molybdenum tungsten oxide MoWO5 [No. 38]; PET-MAD-S 1.6 (machine-learned potential); min. optical phonon freq. at Γ (imag. as negative) 79.16 1/cm